{"formula": "Mn4ZnSe8", "sg": "F-43m", "xc": "r2SCAN + SOC", "orbital moment per Mn atom (M ∥ a) [μB]": 0.020}
{"formula": "ZnCo2Y6", "sg": "Immm", "xc": "r2SCAN", "shear elastic modulus [GPa]": 27.5, "E [GPa]": 70.2, "transverse contraction ratio": 0.28, "mass per unit volume [g/cc]": 5.32, "K [GPa]": 52.4, "A^U": 0.08}
{"formula": "CrMoZr", "sg": "Imma", "xc": "r2SCAN", "number of electrons in occupied 4d states per Zr atom": 3.0, "Zr 4d-band center vs. E_F (occupied states) [eV]": -1.62, "number of electrons in occupied 4d states per Mo atom": 5.4, "Mo 4d-band center vs. E_F (occupied states) [eV]": -2.10, "number of electrons in occupied 3d states per Cr atom": 5.0, "Cr 3d-band center vs. E_F (occupied states) [eV]": -1.83}
{"formula": "RuNiTa6", "sg": "Pm-3", "xc": "r2SCAN", "remark": "metallic, and in good metals electrons carry most of the heat", "Pugh's ratio B/G": 2.15, "longitudinal speed of sound [km/s]": 4.88, "transverse wave speed c_T [km/s]": 2.62, "average sound velocity [km/s]": 2.92, "T_Debye [K]": 341, "theoretical minimum κ_L [W/mK]": 0.86}
{"formula": "CeS2H2Br", "sg": "P21/m", "xc": "r2SCAN shifted to the HSE06 gap", "photon energy hν at the 1 per micron onset of direct absorption [eV]": 4.30, "calculated energy difference ΔE (absorption onset minus band gap) [eV]": 0.73, "photon energy hν at the 10 per micron onset of direct absorption [eV]": 5.58, "optical absorption coefficient for vertical transitions at a wavelength of 589 nm [per μm]": 0.00, "photovoltaic efficiency limit of a 0.5 μm film from direct optical transitions [%]": 0.2}
{"formula": "Mg2SrCs3Cl9", "sg": "P-3m1", "xc": "HSE06", "calculated smallest direct gap [eV]": 6.47, "calculated fundamental gap including spin–orbit effects [eV]": 6.35}
{"formula": "La5Sn2Sb2", "sg": "Cmce", "xc": "r2SCAN+rVV10", "shortest Sn–Sn distance [Å]": 3.08, "d_NN(La–Sb) [Å]": 3.30, "d_NN(La–Sn) [Å]": 3.30}
{"formula": "InZnAu4Sc2", "sg": "R-3m", "xc": "r2SCAN", "mean Bader effective charge Q_B of Sc [e]": 1.67, "mean Bader effective charge Q_B of Au [e]": -1.06, "mean Bader effective charge Q_B of Zn [e]": 0.46, "mean Bader effective charge Q_B of In [e]": 0.46}
{"formula": "RhNiCeSi2", "sg": "P4/nmm", "xc": "r2SCAN", "electronic density of states at the Fermi level N(E_F) [per eV per atom]": 0.52}
{"formula": "PbGe2Br6", "sg": "C2/m", "xc": "HSE06", "calculated energy band gap [eV]": 2.99}
{"formula": "La4Pd3Ge", "sg": "Pmm2", "xc": "r2SCAN", "electronic density of states at the Fermi level N(E_F) [per eV per atom]": 0.68}
{"formula": "V2CrFrO7", "sg": "P2/c", "xc": "HSE06", "maximum absolute local magnetic moment on Cr (atomic-sphere integration) [μB]": 2.41}